1. initially bare cubic TaN(100), then modified (N replaced by 3 Cl: 2.6 per nm²), recoil ejection of Cl from the surface, 0.77 nm² slab at 0 K, outermost Cl with 1 bond to substrate Ta, launched at 4.493 eV along the outward normal, single run: r2SCAN molecular dynamics force pulling the Cl back (at 10.61 fs) 2.55 eV/Å, force pulling the Cl back (at 23.95 fs) 2.08 eV/Å, force pulling the Cl back (at 40.26 fs) 1.27 eV/Å, force pulling the Cl back (at 59.91 fs) 0.62 eV/Å, force pulling the Cl back (at 82.36 fs) 0.31 eV/Å
2. rearranged form of bare β-Ga2O3(010), then modified (O replaced by 2 Cl: 0.7 per nm²), recoil ejection of Cl from the surface, PKA: outermost Cl with 2 Cl–Ga bonds to the surface, E_PKA = 5.854 eV, direction: outward normal, cell: 1.37 nm², temperature: 0 K, one trajectory: r2SCAN molecular dynamics force pulling the Cl back (at 9.45 fs) 2.10 eV/Å, force pulling the Cl back (at 20.18 fs) 2.10 eV/Å, force pulling the Cl back (at 32.43 fs) 1.69 eV/Å, force pulling the Cl back (at 44.01 fs) 1.35 eV/Å, force pulling the Cl back (at 59.67 fs) 0.97 eV/Å, force pulling the Cl back (at 77.21 fs) 0.68 eV/Å